With DFT (PBEsol), we obtain for an ordered alloy formed by replacing 1 out of every 8 Si atoms with Ge in silicon [Fd-3m] (cell formula Si7Ge, SG P-43m, charge 0, shear plane (111), shear direction [11-2], other σij = 0) a true shear stress (at 21% shear strain) of 6.15 GPa, a true shear stress (at 24.5% shear strain) of 6.38 GPa, a true shear stress (at 28% shear strain) of 6.45 GPa, a true shear stress (at 31.5% shear strain) of 6.33 GPa and a true shear stress (at 35% shear strain) of 6.15 GPa.